First-principles data

- Ca2EuP2 in P-3m1: DFT-r2SCAN magnetization M 1.40 Bohr magnetons per atom
- Mg2CdAs2 in P3m1: DFT-r2SCAN magnetization M 0.00 Bohr magnetons per atom
- Na4Ni3Ir5B8 in P2: DFT-r2SCAN magnetization M 0.00 Bohr magnetons per atom
- RhIrIn2 in P4/mmm: DFT-PBE magnetization M 0.00 Bohr magnetons per atom
- Rb2K4O3 in I4/mmm: DFT-r2SCAN magnetization M 0.00 Bohr magnetons per atom
- Sc3OsC4 in Immm: DFT-PBE magnetization M 0.00 Bohr magnetons per atom
- Th2Ni3S2 in P21/c: DFT-r2SCAN magnetization M 0.00 Bohr magnetons per atom
- BaAg2PbS3 in R-3m: DFT-HSE06 magnetization M 0.00 Bohr magnetons per atom
- Rb2Mn3Se4 in Ibam: r²SCAN+rVV10 magnetization M 0.00 Bohr magnetons per atom
- manganese trifluoride in P3121: r²SCAN+U magnetization M 1.00 Bohr magnetons per atom
- KCo2F7 in P21/c: DFT-r2SCAN magnetization M 0.00 Bohr magnetons per atom
- NaHf2VF11 in C2/m: r²SCAN+U magnetization M 0.00 Bohr magnetons per atom